DFT results

At the r2SCAN meta-GGA level, Si on Mo's site paired with one Mo vacancy in MoSi$_2$ [I4/mmm, #139] (remark: not checked against measurements; may not be converged with the cell's size) shows a pair binding energy (positive if bound) for Mo vacancy and Si on Mo's site of 0.41 eV.

According to r2SCAN+rVV10, Zr_Mo–H_ad defect pair in a free-standing trigonal-prismatic (2H) MoTe$_2$ monolayer (remark: the same atoms are lower as another defect; not checked against measurements) has a pair binding energy (positive if bound) for neutral defects of 1.17 eV.

At the r2SCAN+rVV10 level, Ta on Hf's site beside a vacancy of S in free-standing monolayer 1T-HfS2 (remark: depends on the cell's size; not checked against measurements) shows a pair binding energy (positive if bound) for neutral defects of 0.30 eV.

At the GGA-PBEsol level, Zr-Si divacancy in SiZr$_2$ [I4/mcm, #140] (remark: not checked against measurements; its lowest form is 2 × Si vacancy plus Si on Zr's site) shows a pair binding energy (positive if bound) for 2 × Si vacancy and Si on Zr's site of 1.76 eV.

According to HSE06 hybrid DFT, Hf on W's site beside O on Se's site in free-standing monolayer 2H-WSe$_2$ (remark: not checked against measurements) has a pair binding energy (positive if bound) for neutral defects of 0.53 eV.